* rhombohedral Pb6SnS7 (#148), substitutional bismuth impurity at the sulfur site (BiS) (next to 6 Pb), 1 out of 28: r²SCAN a-axis length 11.18 Å, unit-cell edge length c 10.36 Å, average nearest-neighbor distance at the 6-coordinate dopant site 3.098 Å, per-atom volume change ΔV/V0 1.120 %